According to HSE06@PBE, a (010) slab of orthorhombic Ta2O5 (No. 65) (d_slab = 19.5 Å) has a theoretical energy band gap of 2.9 eV. In the lab, bulk Ta2O5 (phase not stated) shows a band gap of 3.9 eV.
According to PBE, a (010)-oriented film of CsRbAu2Se2 (approximately 11 Å thick, indexed in the ordered unit cell, with Ag on the outermost Rb sites) has a theoretical energy band gap of 1.0 eV.